Calculated properties

According to DFT-r2SCAN, CaAu2Bi (space group Amm2) has a d$_{NN}$(Au–Au) of 2.83 angstrom, a minimum gold–bismuth bond distance d$_{min}$ of 2.91 angstrom and a minimum calcium–gold bond distance d$_{min}$ of 3.04 angstrom.